- β-Ga2O3 (100) surface, 17.9 Å thin film: r2SCAN meta-GGA nearest-neighbor distance averaged over all atoms 1.868 Å, extent of the slab's atomic coordinates along the surface normal 16.04 Å, minimum interatomic distance 1.830 Å
- rock-salt TiC (space group Fm-3m), (110) surface, 9.2 Å film: DFT (PBE) nearest-neighbor distance averaged over all atoms 2.084 Å, extent of the slab's atomic coordinates along the surface normal 7.597 Å, minimum interatomic distance 2.025 Å
- PdNiGe2 (010) surface (space group Pmc21), 18.0 Å thin film: DFT (PBEsol) nearest-neighbor distance averaged over all atoms 2.396 Å, extent of the slab's atomic coordinates along the surface normal 16.77 Å, minimum interatomic distance 2.349 Å
- InTaS2Se2 (001) surface (space group P21/c), 6.3 Å thin film: DFT (PBEsol) nearest-neighbor distance averaged over all atoms 2.405 Å, extent of the slab's atomic coordinates along the surface normal 5.923 Å, minimum interatomic distance 2.296 Å
- InCl (space group Cmcm), (001) surface, 6.8 Å film: r2SCAN meta-GGA nearest-neighbor distance averaged over all atoms 2.778 Å, extent of the slab's atomic coordinates along the surface normal 4.207 Å, minimum interatomic distance 2.676 Å
- Cd3MgZn2O6 (10-10) surface (space group P31m), 15.2 Å thin film: r2SCAN meta-GGA nearest-neighbor distance averaged over all atoms 1.996 Å, extent of the slab's atomic coordinates along the surface normal 13.99 Å, minimum interatomic distance 1.864 Å
- Ge2Si5C (100) surface (space group I-4), 13.2 Å thin film: DFT (PBE) nearest-neighbor distance averaged over all atoms 2.126 Å, extent of the slab's atomic coordinates along the surface normal 11.61 Å, minimum interatomic distance 1.920 Å
- HfWC (11-20) surface (space group P3m1), 4.6 Å thin film: DFT (PBEsol) nearest-neighbor distance averaged over all atoms 2.087 Å, extent of the slab's atomic coordinates along the surface normal 3.146 Å, minimum interatomic distance 2.002 Å